{"formula": "NaCuS", "sg": "P63/mmc", "xc": "DFT-PBEsol", "electron band mass [m_e]": 0.09}
{"formula": "Cs3La3S3Te2Se", "sg": "Cm", "xc": "DFT-PBEsol", "B_0 [GPa]": 34}
{"formula": "Mo2IrRh", "sg": "Cmmm", "xc": "HISS", "atomic volume [Å^3/atom]": 14.2}
{"formula": "rocksalt MgO", "case": "ε = +1.5% along [111], all other strain components zero", "experiment": "unstrained MgO (rock-salt, Fm-3m): band gap = 7.8 eV (approximate)", "xc": "DFT-PBEsol", "calculated energy gap [eV]": 4.45}
{"formula": "CdGaAsSe", "sg": "R3m", "xc": "DFT-r2SCAN", "calculated energy gap [eV]": 0.58}
{"formula": "InAl3AsSb3", "sg": "Cm", "xc": "PBEsol+D3(BJ)", "calculated energy gap [eV]": 0.33}
{"formula": "Sr2Pt2Al", "sg": "Immm", "xc": "DFT-HSE06", "remark": "doubtful: it includes the strain energy of another functional's geometry", "formation energy [eV per atom]": -0.94}
{"formula": "LuNi", "sg": "Pm-3m", "case": "on the lattice of ScNi", "xc": "DFT-r2SCAN", "net magnetic moment μ [μ_B/atom]": 0.00}
{"formula": "Ti3S2Te4", "sg": "P3m1", "case": "at 2 GPa", "xc": "BEEF-vdW", "remark": "doubtful: the average over energy may be far from the value at the Fermi level itself, and can even change the other way", "electronic DOS in a window of about ±0.2 eV centered on the Fermi energy [states/eV per atom]": 0.484}
{"formula": "CsCaP", "sg": "P4/nmm", "xc": "PET-OMat-S (machine-learned potential)", "B_0 [GPa]": 21}
{"formula": "BaHfAs2O8", "sg": "P-3", "xc": "DFT-HSE06", "calculated minimum vertical band gap [eV]": 6.100}
{"formula": "Sc4Au3Al", "sg": "R-3m", "case": "at 3 GPa", "xc": "MACE-MPA-0 (machine-learned potential)", "remark": "without LO-TO splitting", "highest Γ-point phonon frequency [cm-1]": 259}
{"formula": "orthorhombic LaScO3", "case": "-0.8% (001) biaxial strain", "xc": "DFT-r2SCAN", "remark": "without LO-TO splitting", "highest Γ-point phonon frequency [cm-1]": 680}
{"formula": "HfAg5", "sg": "P-62m", "xc": "r2SCAN+SOC", "electronic DOS in a window of about ±0.2 eV centered on the Fermi energy [states/eV per atom]": 0.606}
{"formula": "WCu5", "sg": "P-62m", "case": "keeping the WRu5 lattice", "xc": "DFT-PBEsol", "remark": "doubtful", "unscreened plasma frequency along c [eV]": 2.859}
{"formula": "CdSn2O2Br2", "sg": "C2/m", "xc": "DFT (LDA)", "hole conductivity effective mass (directional harmonic mean) [m_e]": 0.851}
{"formula": "RhNiCu6", "sg": "P4/mmm", "xc": "DFT-r2SCAN", "electronic DOS in a window of about ±0.2 eV centered on the Fermi energy [states/eV per atom]": 0.697}
{"formula": "Rb2AuAgSe2", "sg": "C2/m", "xc": "DFT-r2SCAN", "lowest zone-center optical phonon frequency (negative if imaginary) [cm-1]": 20.99, "mean high-frequency relative permittivity": 4.219, "long-wavelength refractive index n_∞ averaged over polarisation directions": 2.054}
{"formula": "BeCdZn2S4", "sg": "R3m", "case": "-3% (0001) biaxial strain", "xc": "DFT-PBEsol", "E(ε) − E(0) [meV per atom]": 15.38, "mean in-plane stress (negative in compression) [GPa]": -4.432}
{"formula": "AgHg2AlTe4", "sg": "I-42m", "xc": "DFT-r2SCAN", "hole conductivity effective mass (directional harmonic mean) [m_e]": 0.242}
{"formula": "YCu5", "sg": "F-43m", "xc": "DFT-PBEsol", "electronic DOS in a window of about ±0.2 eV centered on the Fermi energy [states/eV per atom]": 0.560, "Drude plasma energy ħω_p averaged over directions [eV]": 3.204, "ρ_0λ averaged over transport directions [10⁻¹⁶ Ω m²]": 18.29}
{"formula": "Ga2AlBSb4", "sg": "P3m1", "xc": "PET-OMat-S (machine-learned potential)", "formation energy [eV per atom]": 0.12}
{"formula": "CrP", "sg": "Cmcm", "xc": "PET-OMat-S (machine-learned potential)", "lowest zone-center optical phonon frequency (negative if imaginary) [cm-1]": 107.7}
{"formula": "MgGa2S3Se", "sg": "P1", "case": "on the lattice of CdGa2S3Se", "xc": "AM05", "calculated energy gap [eV]": 2.37}
{"formula": "Sn5Ge4Pb3", "sg": "Cm", "xc": "PET-OMat-S (machine-learned potential)", "remark": "without LO-TO splitting", "highest Γ-point phonon frequency [cm-1]": 209}
{"formula": "Ti2RhPtGa2", "sg": "P-6m2", "case": "+2.4% (0001) biaxial strain", "xc": "SevenNet-l3i5 (machine-learned potential)", "E(ε) − E(0) [meV per atom]": 14.58, "mean in-plane stress (negative in compression) [GPa]": 6.178}
{"formula": "In5N4P", "sg": "R3m", "case": "5 GPa", "xc": "r2SCAN+SOC", "calculated energy gap [eV]": 0.00}
{"formula": "Ir3Zn", "sg": "I4/mmm", "xc": "DFT-PBEsol", "ρ(300 K) [μΩ·cm]": 9.1}
{"formula": "RbTlPb2Cl6", "sg": "R3", "case": "keeping the KTlPb2Cl6 lattice", "xc": "r2SCANh", "calculated minimum vertical band gap [eV]": 3.884}
{"formula": "TiNbWN3", "sg": "Cm", "xc": "DFT-PBEsol", "formation energy [eV per atom]": -1.26}
{"formula": "AuAsS2", "sg": "Pm", "case": "keeping the AuPS2 lattice", "xc": "r2SCAN+D3(BJ)", "lowest zone-center optical phonon frequency (negative if imaginary) [cm-1]": 74.11}
{"formula": "YZnGa", "sg": "P63mc", "xc": "MS2", "atomic volume [Å^3/atom]": 19.6}